Simulation summary

## FeNb2O7 (P-1)
r2SCAN+U+rVV10 results
maximum atomic magnetic moment μ_max: 3.98 μ_B
E(lowest non-FM order) − E(FM): -24 meV per magnetic atom

## CuFe2Ge (P-3m1)
DFT (r2SCAN) results
maximum atomic magnetic moment μ_max: 2.71 μ_B
magnetisation μ0M: 1.16 T
magnitude of the spin polarisation P at the Fermi energy: 5 %
E(lowest non-FM order) − E(FM): 21 meV per magnetic atom

## CuAl2O4 (I41/amd)
r2SCAN+U results
maximum atomic magnetic moment μ_max: 0.75 μ_B
magnetisation μ0M: 0.00 T
E(lowest non-FM order) − E(FM): -4 meV per magnetic atom

## ZrNiN2 (Cmcm)
DFT (r2SCAN) results
remark: the magnetic order is undecided
maximum atomic magnetic moment μ_max: 0.09 μ_B
magnetisation μ0M: 0.03 T
magnitude of the spin polarisation P at the Fermi energy: 73 %
E(lowest non-FM order) − E(FM): 2.9 meV per magnetic atom